amorphous In-Ga-Zn oxide (In:Ga:Zn = 3:1:1), In atom (bonded to 6 O at 2.10 to 2.51 Å), defect-free, quenched sample 2
functional: LAK on r2SCAN geometries
remark: such values missed their lab check, which had only other elements; a learned potential made the glass
¹¹⁵In NQCC (C_Q): -232 MHz

surface reaction Co(CH₂CHCH₂)(ads) + H(ads) → Co(ads) + CH₃CHCH₂(ads) on Co/Si-terminated CoSi(100)
functional: r2SCAN+rVV10//rev-vdW-DF2
remark: this method puts whole depositions too far uphill; the energy of spin polarization is rev-vdW-DF2's; the slab's lower magnetic state isn't used
reaction energy with each species adsorbed separately: 0.71 eV

amorphous oxide with a metal composition of In:Ga:Zn = 1:3:6, O atom (neighbours Ga at 1.94 Å (which has 3 O), Zn at 2.00 Å (4 O), Zn at 2.01 Å (4 O), In at 2.25 Å (6 O); 2.6 Å from the defect) at an O vacancy (charge +1; the missing O was bonded to 1 Ga and 3 Zn; nearest metals Ga at 1.7 Å, Zn at 2.1 Å, Zn at 2.4 Å, Zn at 2.7 Å and Zn at 3.3 Å)
functional: HSE06 on r2SCAN geometries
remark: not checked against measurements; a learned potential made the glass; this form is never the stable one in HSE06
A_iso(¹⁷O): -126 MHz
principal ¹⁷O HFCC (smallest in magnitude): -112 MHz
¹⁷O HFC tensor principal value of intermediate magnitude: -112 MHz
principal ¹⁷O HFCC (largest in magnitude): -154 MHz

isolated Cu adatom at the A step of stepped Ru(0001) (square microfacet)
functional: transition-state theory on RPBE with PBEsol's prefactor
remark: the same calculation in r2SCAN+rVV10 missed its lab check on barriers
Γ_hop per path for step descent at 25 °C: 6.1e+06 s⁻¹
Γ_hop per path for step descent at 100 °C: 7.6e+07 s⁻¹
Γ_hop per path for step descent at 250 °C: 1.4e+09 s⁻¹
Γ_hop per path for step descent at 400 °C: 6.8e+09 s⁻¹

formation of SiH₃(OH) and GeF₂(OH)₂ from HF and GeF(OH)₂(OSiH₃) in aqueous solution, 1 M undissociated species in pure water, implicit solvent only
functional: r2SCAN-D4/SMD//B3LYP-D4
remark: checked against only a few measurements; the continuum hydrates HF too weakly
Gibbs free energy change for the reaction at 25 °C: -21.1 kJ/mol

single water molecule incorporated molecularly or as two hydroxyl groups in amorphous indium gallium zinc oxide (In:Ga:Zn = 1:1:4), at a site beside a void where it rests at charge 0 as two hydroxyls, with O bonded to Zn at 2.06 Å, Zn at 2.07 Å, Zn at 2.14 Å, and O bonded to Ga at 2.02 Å, Zn at 2.03 Å, Zn at 2.24 Å
functional: DD-PBE0
remark: a learned potential made the glass; not checked against measurements, and a related check on crystals missed; one site in one model
E_2OH − E_molecule: -0.61 eV

a-HfO₂ with OH coverage of 6.7 nm⁻², surface O atom (bonded to 2 H and Hf; donating an H bond to Cl, donating an H bond to O; 1.2 Å below the adsorbate-free surface's top heavy atom) beside intact adsorbed AlCl3, surface concentration Γ = 0.84 nm⁻²
functional: r2SCAN+rVV10
remark: one small patch, and a learned potential made the glass; a bond of the surface opens
smallest bonded O–H distance: 0.98 Å
largest bonded O–H distance: 1.03 Å
bond distance R(O–Hf): 2.14 Å
H···O distance of the donated hydrogen bond: 1.53 Å
H···Cl distance of the donated hydrogen bond: 2.12 Å

CH₃NH₂* → CH₃* + NH₂* on Al/Ir-terminated IrAl(110)
functional: rev-vdW-DF2
remark: not checked against measurements
reaction energy with each species adsorbed separately: -0.01 eV

gaseous Sr(Me-amd)2, Me-amd: N,N'-dimethylacetamidinato
functional: PBE0-D3(BJ)
electric dipole moment: 0.02 D
energy of the highest-lying occupied molecular orbital: -5.18 eV
calculated H-L gap: 4.66 eV
ZPE: 683.8 kJ/mol
absolute entropy at 298 K (standard state): 578 J/(mol K)
calculated harmonic wavenumber of the strongest IR absorption band: 1574 cm⁻¹

Se_ads on the S surface of free-standing monolayer 2H-MoSSe (Janus)
functional: hybrid DFT (HSE06)
favored charge state with the Fermi energy at the gap centre: 0.00 e
only stable charge state q: 0.00 e

RuO₄ adsorbed on TiN(111) with O occupying all sites of the next N layer, undissociated, 1.08 molecules/nm²
functional: r2SCAN+rVV10
remark: an idealized termination; a bond of the surface opens
net charge of the adsorbed species by Bader partitioning: -1.35 e
adsorbate-induced work-function shift, Δφ: 0.32 eV
absolute value of the Hirshfeld magnetic moment on the adsorbate: 0.74 μ_B

gaseous Si(vinyl), name: vinylsilicon
functional: ωB97X-D3(BJ)
zero-point energy: 1.101 eV
smallest harmonic wavenumber: 177 cm⁻¹
highest harmonic vibrational frequency: 3227 cm⁻¹

amorphous InGaZnO4 of low density (5.24 g/cm³), Ga atom (bonded to 4 O; 3.59 Å from the defect) at interstitial H (charge -1; as a hydroxyl; nearest metals Zn at 2.4 Å, In at 2.6 Å, In at 3.0 Å, Ga at 3.2 Å and Ga at 3.2 Å)
functional: HSE06 on r2SCAN geometries
remark: such values missed their lab check; a learned potential made the glass; metals trap two of the electrons, and in HSE06 such forms are almost never as stable as charge +1; includes a lasting rearrangement of the glass
⁷¹Ga quadrupolar coupling constant C_Q: 20.6 MHz

α-AlF₃(01-12) at its fivefold-coordinated site, reaction Al(NH2)* + 2 F* → Al vacancy + AlF2(NH2)(g) at a top Al atom (originally bonded to 5 F), surface unit cell of 1.92 nm²
functional: r2SCAN+rVV10
remark: not checked against measurements
desorption energy of the etching product: 6.06 eV

α-cristobalite SiO₂(101) surface with 4.9 single silanol groups per nm², O atom (in Cl3H2HfO3Zr; bonded to H, Zr and Hf) of the adsorbed product of the step Zr-O-H* + HfCl4 → Zr-O-HfCl3* + HCl (earlier: ZrCl4 binds at O-H and loses Cl as HCl, then H2O replaces the grafted group's Cl with OH, releasing HCl (three times)), surface concentration Γ = 0.61 nm⁻²
functional: HSE06 ΔSCF on r2SCAN+rVV10 geometries
remark: not checked against measurements; the product may have lower forms
shift in O 1s core ionisation energy relative to oxygen attached to 2 H in H₂O gas: -1.40 eV

amorphous In-Ga-Zn oxide (In:Ga:Zn = 4:2:3), Zn atom (bonded to 4 O; 3.21 Å from the defect) at an O vacancy holding one H (charge +1; as H on metal; the missing O was bonded to 3 In and 1 Zn; nearest metals In at 1.9 Å, Zn at 2.0 Å, In at 2.5 Å, In at 3.1 Å and Zn at 3.5 Å)
functional: HSE06 on r2SCAN geometries
remark: such values missed their lab check; a learned potential made the glass
⁶⁷Zn quadrupolar coupling constant C_Q: 14.8 MHz